## CdHgZn2S4 [Pm], neutral Zn-on-Cd antisite, 32-atom cell, from the pure elements
r2SCAN+SOC results
remark: doubtful: it includes the strain energy of another functional's geometry
defect formation energy: -0.4 eV

## ZnRhSc₂ [Fm3̄m], neutral Zn(Sc) center, 32-atom simulation cell, with respect to the elemental phases
r2SCAN results
defect formation energy: 1.1 eV

## AlGeTe₃, neutral V(Te) center in a sheet, 40-atom simulation cell, with respect to the elemental phases
r2SCAN results
defect formation energy: 1.0 eV

## La₄Ba [I4/mmm], neutral Baᵢ center, 25-site supercell, μ_La at the La-rich limit
PBEsol results
defect formation energy: 1.4 eV

## Zn₂Cd₄S₃Te₃ [P1], neutral V(Cd) center (site 2 of 4), 24-atom simulation cell, with respect to the elemental phases
PET-OMAD-S (machine-learned potential) results
defect formation energy: 2.3 eV

## Zn₃Cd₂Mg₂O₇ [R3m], neutral Zn(Mg) center (site 2 of 2), 42-atom simulation cell, with respect to the elemental phases
HSE06 results
remark: doubtful: it includes the strain energy of another functional's geometry
defect formation energy: 2.3 eV

## SnRu₂Zr [Fm3̄m], neutral Ru(Sn) center, 32-atom simulation cell, with respect to the elemental phases
HSE06 results
remark: doubtful: it includes the strain energy of another functional's geometry
defect formation energy: 3.8 eV

## SnZnRh [F4̄3m], neutral Znᵢ center, 24-atom simulation cell, with respect to the elemental phases
r2SCAN results
defect formation energy: 0.1 eV

## LaRhPdSi2 [I-4m2], neutral Si interstitial, 25-atom cell, from the pure elements
PBEsol results
defect formation energy: 2.6 eV

## AgAu₂Te₄ [C2/c], neutral Au(Ag) center, 28-atom simulation cell, with respect to the elemental phases
HSE06 results
remark: doubtful: it includes the strain energy of another functional's geometry
defect formation energy: -0.1 eV

## In₇N₂P₂Sb₃ [R3m], neutral V(In) center (site 1 of 7), 42-atom simulation cell, with respect to the elemental phases
PET-OMAD-S (machine-learned potential) results
defect formation energy: -0.3 eV

## Ag₃Na₂KP₂ [R3̄m], neutral Naᵢ center, 32-atom simulation cell, with respect to the elemental phases
LDA results
defect formation energy: 0.8 eV

## Nb5Fe4Si4 [I4/m], neutral Si vacancy, 26-atom cell, from the pure elements
MACE-MPA-0 (machine-learned potential) results
defect formation energy: 3.5 eV

## ordered Ge₀.₉₃₇₅Si₀.₀₆₂₅ [P1], neutral V(Ge) center (site 11 of 15), 32-site supercell, μ_Ge at the Ge-rich limit
optB88-vdW results
remark: doubtful: it includes the strain energy of another functional's geometry
defect formation energy: 1.7 eV

## Al₄Au₈Y [C2/m], neutral Hᵢ center, 26-atom simulation cell, with respect to the elemental phases
HSE06 results
remark: doubtful: it includes the strain energy of another functional's geometry
defect formation energy: 0.8 eV

## Ni₂CoFe₄Mn [P2/m], neutral Co(Fe) center (next to 4 Fe, 4 Mn and 4 Ni), 32-atom simulation cell, with respect to the elemental phases
SevenNet-0 (machine-learned potential) results
defect formation energy: -0.4 eV